DFT results

According to r²SCAN+rVV10, C14H14N4O2 (space group P21/c) has a mean Bader basin volume (C) of 9.3 Å³, a mean Bader basin volume (H) of 5.5 Å³, a mean Bader basin volume (O) of 18.1 Å³ and a mean Bader basin volume (N) of 14.4 Å³.
At the r2SCAN meta-GGA level, Sr2LuRuO6 (space group P21/c) shows a mean Bader basin volume (Sr) of 16.3 Å³, a mean Bader basin volume (Lu) of 11.3 Å³, a mean Bader basin volume (Ru) of 9.7 Å³ and a mean Bader basin volume (O) of 13.3 Å³.
According to r²SCAN+rVV10, LiMnUSe4 (lithium manganese uranium selenide) (space group Imma) has a mean Bader basin volume (Li) of 4.0 Å³, a mean Bader basin volume (Mn) of 12.0 Å³, a mean Bader basin volume (U) of 20.0 Å³ and a mean Bader basin volume (Se) of 33.7 Å³.
At the r²SCAN+rVV10 level, Sr6As3O2 (space group I4/mmm) shows a mean Bader basin volume (Sr) of 19.7 Å³, a mean Bader basin volume (As) of 46.8 Å³ and a mean Bader basin volume (O) of 17.7 Å³.
According to r2SCAN meta-GGA, the Sr-Pd-Cu compound SrPd2Cu3 (space group P6/mmm) has a mean Bader basin volume (Sr) of 17.4 Å³, a mean Bader basin volume (Pd) of 18.7 Å³ and a mean Bader basin volume (Cu) of 15.2 Å³.
According to r2SCAN meta-GGA, phenacite-type LiZnAsO4 has a mean Bader basin volume (Li) of 3.0 Å³, a mean Bader basin volume (Zn) of 10.9 Å³, a mean Bader basin volume (As) of 7.7 Å³ and a mean Bader basin volume (O) of 16.2 Å³.
According to r2SCAN meta-GGA, Lu3PtAl3Si2 (space group P-62m) has a mean Bader basin volume (Lu) of 14.8 Å³, a mean Bader basin volume (Pt) of 34.8 Å³, a mean Bader basin volume (Al) of 9.2 Å³ and a mean Bader basin volume (Si) of 28.5 Å³.
At the r2SCAN meta-GGA level, Zr3Rh2PtAl3 (space group P-62m) shows a mean Bader basin volume (Zr) of 14.1 Å³, a mean Bader basin volume (Rh) of 27.0 Å³, a mean Bader basin volume (Pt) of 31.7 Å³ and a mean Bader basin volume (Al) of 9.5 Å³.